Calculated properties

* Zr substituting for Mo next to O substituting for S in free-standing single-layer 2H-MoS2: r²SCAN+rVV10 (remark: not checked against measurements) E_bind (neutral defects, positive = bound) 0.59 eV